| Compound | Symmetry | Functional | Calculated band gap [eV] |
|---|---|---|---|
| Al₂In₃N₂Sb₃ | R3m | HSE12s | 0.0 |